First-principles data

Q: What does r²SCAN give for the (11-20) surface of NiSnSb2 (space group P3m1) (4.1 Å film) (remark: doubtful: it includes the strain energy of another functional's geometry)?
A: The surface formation energy is 0.41 J/m2.

Task: estimate the r²SCAN+D3(BJ)-ATM result for the (110) surface plane of BeCd₂O₃ (beryllium cadmium oxide) (space group #36) (10.0 Å thick film).
Answer: surface formation energy 2.06 J/m2

Task: estimate the PET-OMAD-S (machine-learned potential) result for the (100) surface plane of Ti₃Ru₄Al intermetallic (space group #139) (6.4 Å thick film).
Answer: surface formation energy 2.70 J/m2

Task: estimate the PET-OMat-S (machine-learned potential) result for the (110) surface plane of Ti₂CrAg intermetallic (space group #123) (8.5 Å thick film).
Answer: surface formation energy 1.82 J/m2

Task: estimate the rMS-RPBEl result for the (100) surface plane of hashemite (BaCrO₄) (9.0 Å thick film) (remark: doubtful: it includes the strain energy of another functional's geometry).
Answer: surface formation energy 0.30 J/m2

Task: estimate the PET-OMat-S (machine-learned potential) result for the (100) surface of K2CdSnS4 (space group I-42m) (15.4 Å film).
Answer: surface formation energy 0.16 J/m2

Task: estimate the MACE-MPA-0 (machine-learned potential) result for the (101̄0) surface plane of LaIrSb (lanthanum iridium antimonide) (space group #189) (12.9 Å thick film).
Answer: surface formation energy 0.89 J/m2

Q: What does GGA-PBEsol give for the (110) surface plane of Ge2 Nb1 Si4 W2 (space group #107) (9.2 Å thick film)?
A: The surface formation energy is 2.26 J/m2.